First-principles data

r2SCAN+rVV10 predicts that I-42d SiO2(100) on Im-3m Fe(110) (remark: this method missed its lab check) has an out-of-plane high-frequency dielectric constant of the film of 2.20. r2SCAN+rVV10 gives P6$_{3}$/mmc BN(0001)/I4/mmm WSi$_{2}$(110) (remark: this method missed its lab check) an out-of-plane high-frequency dielectric constant of the film of 2.73. r2SCAN+rVV10 gives Cmc2$_{1}$ Si$_{2}$N$_{2}$O(110)/Fm$\bar{3}$m Cu(100) (remark: this method missed its lab check) an out-of-plane high-frequency dielectric constant of the film of 3.20. r2SCAN+rVV10 predicts that Fm$\bar{3}$m HfO$_{2}$(110) (distorted by relaxation)/P6$_{3}$/mmc Ti(0001) (remark: this method missed its lab check) has an out-of-plane high-frequency dielectric constant of the film of 4.78. r2SCAN+rVV10 predicts that P4$_{2}$/mnm MgF$_{2}$(100)/P$\bar{6}$m2 WC(10$\bar{1}$0) (remark: this method missed its lab check) has an out-of-plane high-frequency dielectric constant of the film of 1.96. r2SCAN+rVV10 predicts that P21 HfZrO4(10-2) on I41/amd Mo2N(101), which rearranged (remark: this method missed its lab check) has an out-of-plane high-frequency dielectric constant of the film of 4.85. r2SCAN+rVV10 predicts that Fm$\bar{3}$m SrF$_{2}$(110)/WSe$_{2}$ monolayer (remark: this method missed its lab check) has an out-of-plane high-frequency dielectric constant of the film of 2.18. r2SCAN+rVV10 gives Pca2$_{1}$ ZrO$_{2}$(100)/Fm$\bar{3}$m TaC(100) (remark: this method missed its lab check) an out-of-plane high-frequency dielectric constant of the film of 4.91. r2SCAN+rVV10 predicts that P4/nmm LaOBr(001) on Fm-3m CoSi2(110) (remark: this method missed its lab check) has an out-of-plane high-frequency dielectric constant of the film of 4.27. r2SCAN+rVV10 gives P6$_{3}$mc AlN(10$\bar{1}$0)/Fm$\bar{3}$m HfN(100) (remark: this method missed its lab check) an out-of-plane high-frequency dielectric constant of the film of 4.20. r2SCAN+rVV10 predicts that Fd-3m MgAl2O4(100) on Fm-3m TiN(100) (remark: this method missed its lab check) has an out-of-plane high-frequency dielectric constant of the film of 2.94. r2SCAN+rVV10 gives Fm-3m BaF2(111) on Im-3m W(111) (remark: this method missed its lab check) an out-of-plane high-frequency dielectric constant of the film of 2.30. r2SCAN+rVV10 predicts that epitaxial SrZrO3 on Ge(001), with 6 added O atoms (remark: not checked against measurements) has an out-of-plane high-frequency dielectric constant of the film of 4.37. r2SCAN+rVV10 predicts that Fm$\bar{3}$m SrF$_{2}$(111)/HfS$_{2}$ monolayer (remark: this method missed its lab check) has an out-of-plane high-frequency dielectric constant of the film of 2.18. r2SCAN+rVV10 gives Fm-3m BaF2(111) on Im-3m Nb(110) (remark: this method missed its lab check) an out-of-plane high-frequency dielectric constant of the film of 2.30. r2SCAN+rVV10 predicts that Fd$\bar{3}$m La$_{2}$Zr$_{2}$O$_{7}$(110)/Pm$\bar{3}$m RuAl(110) (remark: this method missed its lab check) has an out-of-plane high-frequency dielectric constant of the film of 4.48. r2SCAN+rVV10 predicts that P4$_{2}$/nmc ZrO$_{2}$(101)/WS$_{2}$ monolayer (remark: this method missed its lab check) has an out-of-plane high-frequency dielectric constant of the film of 5.11. r2SCAN+rVV10 predicts that Pmc2$_{1}$ AlGaN$_{2}$(100)/P4$_{2}$/mnm MoO$_{2}$(101) (remark: this method missed its lab check) has an out-of-plane high-frequency dielectric constant of the film of 4.75. r2SCAN+rVV10 predicts that Fm$\bar{3}$m ZrO$_{2}$(110) (distorted by relaxation)/Fm$\bar{3}$m Ag(110) (remark: this method missed its lab check) has an out-of-plane high-frequency dielectric constant of the film of 5.02. r2SCAN+rVV10 gives Pmc21 AlGaN2(010) on Fm-3m TaN(100) (remark: this method missed its lab check) an out-of-plane high-frequency dielectric constant of the film of 4.75. r2SCAN+rVV10 gives P42/mnm MgF2(100) on Im-3m Ta(100) (remark: this method missed its lab check) an out-of-plane high-frequency dielectric constant of the film of 1.96. r2SCAN+rVV10 gives Fm-3m CaF2(110) on Im-3m Mo(110) (remark: this method missed its lab check) an out-of-plane high-frequency dielectric constant of the film of 2.21. r2SCAN+rVV10 predicts that Fm$\bar{3}$m CaF$_{2}$(111)/Im$\bar{3}$m Fe(111) (remark: this method missed its lab check) has an out-of-plane high-frequency dielectric constant of the film of 2.21. r2SCAN+rVV10 gives Pnma LaScO$_{3}$(100)/WSe$_{2}$ monolayer (remark: this method missed its lab check) an out-of-plane high-frequency dielectric constant of the film of 4.65. r2SCAN+rVV10 predicts that Pbam PbZrO3(001), distorted by relaxation, on P4/mmm TiAl(110) (remark: carriers leaked into the film; this method missed its lab check) has an out-of-plane high-frequency dielectric constant of the film of 5.76. r2SCAN+rVV10 predicts that Pca2$_{1}$ ZrO$_{2}$(110)/Fm$\bar{3}$m Au(110) (remark: this method missed its lab check) has an out-of-plane high-frequency dielectric constant of the film of 5.11. r2SCAN+rVV10 gives C2/c Ta$_{2}$O$_{5}$(100)/Fm$\bar{3}$m Pd(111) (remark: this method missed its lab check) an out-of-plane high-frequency dielectric constant of the film of 5.13. r2SCAN+rVV10 gives P$\bar{3}$m1 Mg(OH)$_{2}$(0001)/Im$\bar{3}$m Mo(110) (remark: this method missed its lab check) an out-of-plane high-frequency dielectric constant of the film of 2.56. r2SCAN+rVV10 predicts that Aea2 Si$_{2}$CN$_{4}$(100)/P6$_{3}$/mmc Ti(0001), which rearranged (remark: this method missed its lab check) has an out-of-plane high-frequency dielectric constant of the film of 2.89. r2SCAN+rVV10 gives R$\bar{3}$m YOF(0001)/Pm$\bar{3}$m RuAl(111) (remark: this method missed its lab check) an out-of-plane high-frequency dielectric constant of the film of 3.11. r2SCAN+rVV10 predicts that epitaxial Ba$_{0.75}$Sr$_{0.25}$O/Si(100), with 6 added O atoms (remark: not checked against measurements) has an out-of-plane high-frequency dielectric constant of the film of 3.87. r2SCAN+rVV10 predicts that P63/mmc BN(0001) on P63/mmc Co(0001) (remark: this method missed its lab check) has an out-of-plane high-frequency dielectric constant of the film of 2.72.